DFT results

PET-OMAD-S (machine-learned potential) gives GaAl₃N₄ (Amm2, #38) (-1% biaxial strain in the (001) plane) a volume per atom of 10.6 Å3/atom.